Computed values

zinc-blende CdS [F-43m], +1% biaxial strain in the (111) plane / MACE-MPA-0 (machine-learned potential) / energy relative to the unstrained cell 1.428 meV/atom / mean in-plane stress, positive in tension 0.866 GPa
rock salt lead selenide [Fm$\bar{3}$m, no. 225], -1% isotropic strain within the (111) plane / SCAN / energy relative to the unstrained cell 1.464 meV/atom / mean in-plane stress, positive in tension -0.786 GPa
NaInSe$_2$ [R$\bar{3}$m, no. 166], (0001) biaxial strain, ε$_∥$ = -3.6%, ε$_⊥$ = 0 / SevenNet-l3i5 (machine-learned potential) / energy relative to the unstrained cell 23.96 meV/atom / mean in-plane stress, positive in tension -4.690 GPa
rutile germanium dioxide, (001) biaxial strain, ε$_∥$ = +3%, ε$_⊥$ = 0 / rigid-ion Morse (force field) / energy relative to the unstrained cell 28.56 meV/atom / mean in-plane stress, positive in tension 14.58 GPa